Calculated properties

Crystal, Symmetry, Case, Functional, Result, experimental value
RhNbO4, P21212, -, r2SCAN, V/N 11.0 A^3/atom, -
LaFe2SbO6, #36, -, r2SCAN, site magnetic moment (max.) 3.68 μ_B; net magnetization 0.00 T; E(lowest non-FM order) − E(FM) -306 meV per magnetic atom, -
Bi2PoTeSe, #10, start: HSE06, G₀W₀@HSE06 with spin-orbit coupling, "classification margin from one-shot GW 0.25 eV; E_inv (G0W0, negative for inverted bands) -0.74 eV; persistent inversion energy in the single-shot GW approximation -0.25 eV", -
SnIrTeSe6, R-3, -, r2SCAN+rVV10, net spin moment 0.00 μB/atom, -
CrCoAl2, P4/mmm, -, r2SCAN, incompressibility 130 GPa, -
MnInSi, #4, -, r2SCAN, V/N 17.7 A^3/atom, -
SeS2, #5, -, r2SCAN+rVV10, heat of formation 0.05 eV per atom, -
CuBeGaSe3, #8, -, r2SCAN, calculated energy gap 1.03 eV, -
La2Re3O9(10-12) surface, #165, -, r2SCAN, surface energy 1.24 J/m^2, -
PdGa2O5, #15, -, r2SCAN+rVV10, V/N 10.2 A^3/atom, -
WIr3Si4, #11, -, r2SCAN, net spin moment 0.00 μB/atom, -
ScIn3O6, #206, -, r2SCAN, heat of formation -2.32 eV per atom, -
VCu2Zn, #123, -, r2SCAN, volumetric mass density 8.04 g cm⁻³; energy above the convex hull of competing phases 16 meV per atom; cohesive energy of the solid 3.53 eV per atom; density of states at the Fermi energy 0.42 per eV per atom, -
MnInGaAlO6, #156, -, HSE06, heat of formation -2.07 eV per atom, -
Hf2NbFe, #156, -, r2SCAN, volumetric mass density 11.52 g cm⁻³; energy above the convex hull of competing phases 46 meV per atom; cohesive energy of the solid 6.01 eV per atom; density of states at the Fermi energy 0.74 per eV per atom, -
α-cristobalite SiO2, P41212, (110) surface, r2SCAN, surface energy 1.99 J/m^2, SiO2 (phase not stated): mean surface energy = 0.3 J/m²